DFT results

According to DFT (LDA), Y4BiAs3 [Pm-3m] (remark: doubtful: it includes the strain energy of another functional's geometry) has a ΔE_mix vs. Fm-3m YAs and Fm-3m YBi of 72.74 meV per atom.